the aqueous cleavage of the Si-O bond of Si(CH3)2(OH)-OSi(OH)3 (a cluster model of a low-k organosilicate) by water, 3 further explicit waters, in pure water, associative path by r²SCAN-D4/SMD//B3LYP-D4 (remark: this method missed its lab check) => Gibbs energy of the reactant complex relative to the separated reactants (25 °C) -4.4 kJ/mol, Gibbs energy of the first intermediate relative to the separated reactants (adduct, 25 °C) 108.1 kJ/mol, Gibbs energy of the second intermediate relative to the separated reactants (adduct, 25 °C) 103.7 kJ/mol, Gibbs energy of the third transition state relative to the separated reactants (Si-O breaks and 3 H transfers, 25 °C) 118.3 kJ/mol, Gibbs energy of the product complex relative to the separated reactants (25 °C) 9.4 kJ/mol
the aqueous cleavage of the Si-N bond of Si(NHSiH3)3-NH2 (a cluster model of silicon nitride) by HF with H3O⁺, 3 further explicit waters, etchant at 1 mol/L, its parts already together, associative path by LC-ωPBE-D3(BJ)/SMD//B3LYP-D4 (remark: this method missed its lab check) => Gibbs energy of the reactant complex relative to the separated reactants (25 °C) -33.1 kJ/mol, Gibbs energy of the first transition state relative to the separated reactants (Si-F forms and 2 H transfers, 25 °C) -4.4 kJ/mol, Gibbs energy of the first intermediate relative to the separated reactants (adduct, 25 °C) -54.2 kJ/mol, Gibbs energy of the second transition state relative to the separated reactants (H transfer, 25 °C) -52.3 kJ/mol, Gibbs energy of the second intermediate relative to the separated reactants (adduct, 25 °C) -74.7 kJ/mol, Gibbs energy of the third transition state relative to the separated reactants (Si-N breaks, 25 °C) -28.5 kJ/mol
the aqueous cleavage of the Ge-O bond of GeH2(GeH3)-OH (a cluster model of germanium) by HF2⁻, 3 further explicit waters, etchant at 1 mol/L, associative path by ωB97M-V/SMD//B3LYP-D4 (remark: this method missed its lab check) => Gibbs energy of the reactant complex relative to the separated reactants (25 °C) 18.8 kJ/mol, Gibbs energy of the intermediate relative to the separated reactants (adduct, 25 °C) 25.1 kJ/mol, Gibbs energy of the product complex relative to the separated reactants (25 °C) 4.6 kJ/mol
hydrolytic Si–N scission mediated by aqueous H₃PO₄ in a SiF₃-N(SiH₃)₂ cluster representing silicon nitride, 3 further explicit waters, etchant at 1 mol/L, associative path by r²SCAN-D4/SMD//B3LYP-D4 (remark: this method missed its lab check) => Gibbs energy of the reactant complex relative to the separated reactants (25 °C) 21.4 kJ/mol, Gibbs energy of the first transition state relative to the separated reactants (Si-O forms, 25 °C) 36.5 kJ/mol, Gibbs energy of the first intermediate relative to the separated reactants (adduct, 25 °C) 13.1 kJ/mol, Gibbs energy of the second intermediate relative to the separated reactants (adduct, 25 °C) 24.3 kJ/mol, Gibbs energy of the third transition state relative to the separated reactants (H transfer, 25 °C) 28.2 kJ/mol, Gibbs energy of the third intermediate relative to the separated reactants (adduct, 25 °C) 8.0 kJ/mol
aqueous cleavage of the Si-Sb bond of SiH2(OH)-SbH2 (a cluster model of antimony-doped silicon) by water, 3 further explicit waters, in pure water, direct path with no adduct by ωB97M-V/SMD//B3LYP-D4 (remark: this method missed its lab check) => Gibbs energy of the reactant complex relative to the separated reactants (25 °C) 16.0 kJ/mol, Gibbs energy of the first transition state relative to the separated reactants (Si-O forms, Si-Sb breaks and H transfer, 25 °C) 62.2 kJ/mol, Gibbs energy of the intermediate relative to the separated reactants (with the bond broken and a new group on the center, 25 °C) 39.3 kJ/mol, Gibbs energy of the second transition state relative to the separated reactants (H transfer, 25 °C) 40.2 kJ/mol, Gibbs energy of the product complex relative to the separated reactants (25 °C) -63.5 kJ/mol
the aqueous cleavage of the Ge-H bond of GeH(SiH3)F-H (a cluster model of SiGe) by F⁻, 3 further explicit waters, etchant at 1 mol/L, associative path by DLPNO-CCSD(T)/CBS//B3LYP-D4 plus ωB97M-V/SMD solvation (remark: this method missed its lab check) => Gibbs energy of the reactant complex relative to the separated reactants (25 °C) 35.5 kJ/mol, Gibbs energy of the first transition state relative to the separated reactants (Ge-O forms and 2 H transfers, 25 °C) 79.0 kJ/mol, Gibbs energy of the intermediate relative to the separated reactants (adduct, 25 °C) 44.7 kJ/mol, Gibbs energy of the second transition state relative to the separated reactants (Ge-F forms, Ge-H breaks and 2 H transfers, 25 °C) 164.3 kJ/mol, Gibbs energy of the product complex relative to the separated reactants (25 °C) 7.4 kJ/mol
aqueous cleavage of the Si-O bond of Si(OSiH3)2F-OSiH3 (a cluster model of SiO2) by water (helped by NH4⁺), 3 further explicit waters, etchant at 1 mol/L, associative path by LC-ωPBE-D3(BJ)/SMD//B3LYP-D4 (remark: this method missed its lab check) => Gibbs energy of the reactant complex relative to the separated reactants (25 °C) 35.5 kJ/mol, Gibbs energy of the first transition state relative to the separated reactants (Si-O forms, 25 °C) 56.9 kJ/mol, Gibbs energy of the first intermediate relative to the separated reactants (adduct, 25 °C) 45.5 kJ/mol, Gibbs energy of the second intermediate relative to the separated reactants (adduct, 25 °C) 63.2 kJ/mol, Gibbs energy of the third intermediate relative to the separated reactants (adduct, 25 °C) 63.2 kJ/mol, Gibbs energy of the product complex relative to the separated reactants (25 °C) 34.9 kJ/mol
combined attack of HF(aq) and H₃O⁺(aq) that cleaves the Si–N bond in silicon nitride modeled as the cluster Si(NHSiH₃)₂F-NHSiH₃, 3 further explicit waters, etchant at 1 mol/L, its parts already together, associative path by r²SCAN-D4/SMD//B3LYP-D4 (remark: this method missed its lab check) => Gibbs energy of the reactant complex relative to the separated reactants (25 °C) 22.1 kJ/mol, Gibbs energy of the first transition state relative to the separated reactants (Si-F forms, 25 °C) 33.6 kJ/mol, Gibbs energy of the first intermediate relative to the separated reactants (adduct, 25 °C) -11.1 kJ/mol, Gibbs energy of the second intermediate relative to the separated reactants (adduct, 25 °C) -11.5 kJ/mol, Gibbs energy of the second transition state relative to the separated reactants (H transfer, 25 °C) -13.4 kJ/mol, Gibbs energy of the third intermediate relative to the separated reactants (adduct, 25 °C) -18.5 kJ/mol
In–P oxidation by HO₂⁻(aq) in InP modeled as the In(OH)₂(H₂O)-PH₂ cluster, 3 further explicit waters, etchant at 1 mol/L, multistep oxidation by PBE0-D3(BJ)/SMD//B3LYP-D4 (remark: this method missed its lab check; includes the metal's uptake of water; the metal may hold too few waters) => Gibbs energy of the reactant complex relative to the separated reactants (25 °C) -40.7 kJ/mol, Gibbs energy of the first transition state relative to the separated reactants (P-O forms, O-O breaks and 2 H transfers, 25 °C) 53.5 kJ/mol, Gibbs energy of the first intermediate relative to the separated reactants (with the bond whole and no new group other than water on the metal after the oxidant has split, 25 °C) -352.2 kJ/mol, Gibbs energy of the second transition state relative to the separated reactants (In-O forms, 25 °C) -334.7 kJ/mol, Gibbs energy of the second intermediate relative to the separated reactants (with the bond whole and a new group other than water on the metal after the oxidant has split, 25 °C) -334.3 kJ/mol, Gibbs energy of the third transition state relative to the separated reactants (2 H transfers, 25 °C) -310.5 kJ/mol
NH₃-mediated Si–O bond hydrolysis in Si(OH)₃–OSi(OH)₃ (SiO₂ cluster model) in water, 3 further explicit waters, etchant at 1 mol/L, associative path by LC-ωPBE-D3(BJ)/SMD//B3LYP-D4 (remark: this method missed its lab check) => Gibbs energy of the reactant complex relative to the separated reactants (25 °C) -1.2 kJ/mol, Gibbs energy of the first transition state relative to the separated reactants (Si-O forms and H transfer, 25 °C) 48.2 kJ/mol, Gibbs energy of the intermediate relative to the separated reactants (adduct, 25 °C) 36.1 kJ/mol, Gibbs energy of the second transition state relative to the separated reactants (Si-O breaks, 25 °C) 55.6 kJ/mol, Gibbs energy of the product complex relative to the separated reactants (25 °C) 17.0 kJ/mol
the aqueous cleavage of the Y-O bond of YCl2(H2O)-OY(OH)2(H2O) (a cluster model of Y2O3) by HF2⁻, 3 further explicit waters, etchant at 1 mol/L, a path on which the metal first binds the new group by ωB97M-V/C-PCM//B3LYP-D4 (remark: this method missed its lab check; includes the metal's uptake of water; the metal may hold too few waters; forms with a further bridge, which can be much lower, were left out) => Gibbs energy of the reactant complex relative to the separated reactants (25 °C) -159.9 kJ/mol, Gibbs energy of the first transition state relative to the separated reactants (Y-F forms, 25 °C) -148.4 kJ/mol, Gibbs energy of the first intermediate relative to the separated reactants (with the bond whole and a new group other than water on the metal, 25 °C) -224.6 kJ/mol, Gibbs energy of the second transition state relative to the separated reactants (Y-F forms, 25 °C) -165.5 kJ/mol, Gibbs energy of the second intermediate relative to the separated reactants (with the bond whole and a new group other than water on the metal, 25 °C) -251.9 kJ/mol, Gibbs energy of the third transition state relative to the separated reactants (2 H transfers, 25 °C) -200.9 kJ/mol
aqueous cleavage of the Si-Si bond of SiH3-SiH3 (a cluster model of silicon) by two HF, 3 further explicit waters, etchant at 1 mol/L, its parts already together, direct path with no adduct by ωB97M-V/SMD//B3LYP-D4 (remark: this method missed its lab check) => Gibbs energy of the reactant complex relative to the separated reactants (25 °C) 27.8 kJ/mol, Gibbs energy of the transition state relative to the separated reactants (Si-F forms, Si-Si breaks and 5 H transfers, 25 °C) 118.2 kJ/mol, Gibbs energy of the product complex relative to the separated reactants (25 °C) -62.0 kJ/mol
aqueous cleavage of the Si-P bond of SiH2(OH)-PH2 (a cluster model of phosphorus-doped silicon) by OH⁻, 3 further explicit waters, etchant at 1 mol/L, associative path by ωB97M-V/SMD//B3LYP-D4 (remark: this method missed its lab check) => Gibbs energy of the reactant complex relative to the separated reactants (25 °C) -12.4 kJ/mol, Gibbs energy of the first transition state relative to the separated reactants (Si-O forms, 25 °C) 44.2 kJ/mol, Gibbs energy of the first intermediate relative to the separated reactants (adduct, 25 °C) 1.4 kJ/mol, Gibbs energy of the second transition state relative to the separated reactants (Si-P breaks, 25 °C) 3.8 kJ/mol, Gibbs energy of the second intermediate relative to the separated reactants (with the bond broken and a new group on the center, 25 °C) -26.6 kJ/mol, Gibbs energy of the third transition state relative to the separated reactants (H transfer, 25 °C) -17.1 kJ/mol
H₃PO₄ attack on SiF₃-OH in water with cleavage of the Si-O bond, 3 further explicit waters, etchant at 1 mol/L, associative path by ωB97M-V/SMD//B3LYP-D4 (remark: this method missed its lab check) => Gibbs energy of the reactant complex relative to the separated reactants (25 °C) 17.7 kJ/mol, Gibbs energy of the first intermediate relative to the separated reactants (adduct, 25 °C) 11.1 kJ/mol, Gibbs energy of the second transition state relative to the separated reactants (Si-O forms, 25 °C) 31.6 kJ/mol, Gibbs energy of the second intermediate relative to the separated reactants (adduct, 25 °C) 18.4 kJ/mol, Gibbs energy of the third intermediate relative to the separated reactants (adduct, 25 °C) 10.1 kJ/mol, Gibbs energy of the fourth transition state relative to the separated reactants (Si-O breaks, 25 °C) 36.1 kJ/mol
aqueous cleavage of the Sb-O bond of Sb(OH)2-OSb(OH)2 (a cluster model of the native oxide of a III-V compound of Sb) by acid hydrolysis with H3O⁺, 3 further explicit waters, etchant at 1 mol/L, associative path by ωB97M-V/SMD//B3LYP-D4 (remark: this method missed its lab check; probably too high, as the hydronium must stay beside the bond) => Gibbs energy of the reactant complex relative to the separated reactants (25 °C) 21.3 kJ/mol, Gibbs energy of the first intermediate relative to the separated reactants (adduct, 25 °C) 15.8 kJ/mol, Gibbs energy of the second transition state relative to the separated reactants (H transfer, 25 °C) 26.1 kJ/mol, Gibbs energy of the second intermediate relative to the separated reactants (adduct, 25 °C) 17.8 kJ/mol, Gibbs energy of the third transition state relative to the separated reactants (H transfer, 25 °C) 19.0 kJ/mol, Gibbs energy of the third intermediate relative to the separated reactants (adduct, 25 °C) 17.0 kJ/mol
the aqueous cleavage of the Si-Si bond of Si(OH)F2-SiH3 (a cluster model of silicon) by F⁻, 3 further explicit waters, etchant at 1 mol/L, associative path by r²SCAN-D4/SMD//B3LYP-D4 (remark: this method missed its lab check) => Gibbs energy of the reactant complex relative to the separated reactants (25 °C) 5.9 kJ/mol, Gibbs energy of the first intermediate relative to the separated reactants (adduct, 25 °C) -12.0 kJ/mol, Gibbs energy of the second transition state relative to the separated reactants (Si-Si breaks, 25 °C) 55.6 kJ/mol, Gibbs energy of the second intermediate relative to the separated reactants (with the bond broken and a new group on the center, 25 °C) 33.8 kJ/mol, Gibbs energy of the third transition state relative to the separated reactants (2 H transfers, 25 °C) 33.7 kJ/mol, Gibbs energy of the product complex relative to the separated reactants (25 °C) -120.6 kJ/mol